Computed values

At the HSE06 (partly with r2SCAN force constants) + T-matrix and Boltzmann transport level, lead replacing carbon in zincblende silicon carbide (charge state +3, 3 unpaired electrons, free-carrier scattering neglected, defect concentration 1 × 10²⁰ cm⁻³) (remark: the same calculation in r2SCAN missed its lab check on dopants that give free carriers; the defect's scattering is probably a little low; leaves out scattering by the defect's spin or reorientation; from a small supercell, whose images affect the defect strongly) shows a κ_lat at room temperature with boundary scattering (L = 20 nm) of 28.3 W/m·K, a κ_lat at room temperature with boundary scattering (L = 100 nm) of 60.3 W/m·K and a κ_lat at room temperature with boundary scattering (L = 1000 nm) of 96.5 W/m·K.